Computed values

[r²SCAN] TaW3 (Cm): nearest neighbours (Ta–W) = 2.74 Å, nearest neighbours (W–W) = 2.74 Å
[r²SCAN] NiPt2Cu (P4/mmm): mean Bader charge (Ni) = 0.43 e, mean Bader charge (Pt) = -0.42 e, mean Bader charge (Cu) = 0.41 e
[HSE06] pyrochlore Gd2Pd2O7: theoretical least direct gap = 2.84 eV
[r²SCAN] Al1 Ga2 Pd1 Y1 (#119): absorption of a small sphere in water (400 to 700 nm) = 17 μm²/μm³, absorption of a small sphere in water (700 to 1350 nm) = 6.3 μm²/μm³